{"formula": "amorphous indium gallium oxide with an atomic In:Ga ratio of 1:1", "case": "O atom (neighbours Ga at 1.83 Å (which has 3 O), In at 2.35 Å (7 O), In at 2.38 Å (7 O), In at 2.45 Å (6 O); 2.94 Å from the defect) at an O vacancy (charge +1; the missing O was bonded to 1 In and 2 Ga; nearest metals Ga at 1.7 Å, Ga at 1.8 Å, In at 2.5 Å, In at 3.5 Å and In at 3.8 Å)", "xc": "LAK on r2SCAN geometries", "remark": "a learned potential made the glass; this form is never the stable one in HSE06", "net s spin on the atom (in its PAW sphere) [electrons]": 0.005, "net p spin on the atom (in its PAW sphere) [electrons]": 0.116}
{"formula": "HfSiO4", "sg": "No. 141", "case": "In-on-Si substitution (In_Si)", "xc": "r2SCAN with HSE06 band edges + a polaron self-interaction correction", "remark": "the host's gap may be too narrow; the carriers probably lie mostly on the host's atoms; this method missed its lab check", "transition level above valence band (0/-1) [eV]": 1.37, "transition level below conduction band (0/-1) [eV]": 5.88}
{"formula": "hydroxylated α-Al2O3(0001) slab bearing 15.3 bridging OH per square nanometer of surface", "case": "band of the bend of CH bonded to two C (mixed with the C-C stretch of CH bonded to two C; the highest in wavenumber of 7 such; one mode per cell) at the reacting site after the step O-H* + Hf(MeCp)2Me(OMe) → O-Hf(MeCp)2(OMe)* + CH4, 1.4 nm² cell", "xc": "rev-vdW-DF2", "remark": "such values missed their lab check in r2SCAN+rVV10; the product may have lower forms", "harmonic wavenumber [cm-1]": 1384}
{"formula": "the reaction Ru(EtCp)(dmpd)* → Ru(dmpd)* + (EtCp)* on Ru(0001) precovered with 10.1 H per nm²", "case": "1.59 nm² cell, dmpd: 2,4-dimethylpentadienyl", "xc": "r2SCAN+rVV10//rev-vdW-DF2", "remark": "the same calculation in rev-vdW-DF2 missed its lab check on clean surfaces' barriers; the layer rearranges into a higher form than its reference, and a lower one may exist; the search may have missed a lower arrangement of the layer; DFT didn't follow the whole path; the saddle is mainly another motion than the bond's breaking", "activation barrier from the adsorbed reactant [eV]": 1.60}